GeTe (R3m), polar rhombohedral structure, in biaxial tension in (11-20), equal strains in the plane, free along its normal
functional: HSE06 on r2SCAN geometries
remark: not checked against measurements; a rough estimate, from a coarse k-mesh; in r2SCAN an instability sets in before the peak
ideal strength under biaxial loading estimated at the strain where the r2SCAN stress–strain curve peaks: 3.70 GPa